First-principles data

Crystal & Symmetry & Functional & Result \\
\hline
RuIrGa$_{2}$ & P4/mmm, tetragonal & r²SCAN & abs(C$_{Q}$) for Ga 0.864 MHz; highest ν$_{NQR}$(Ga) 0.432 MHz \\
Gd(SO$_{4}$)Cl & P2$_{1}$/c, monoclinic & r²SCAN & abs(C$_{Q}$) for S 3.10 MHz; highest ν$_{NQR}$(S) 1.61 MHz; V$_{zz}$ at the Cl nucleus -8.45 ×10²¹ V/m²; electric field gradient asymmetry η at the chlorine nucleus 0.54; abs(C$_{Q}$) for Cl 16.7 MHz; highest ν$_{NQR}$(Cl) 8.74 MHz \\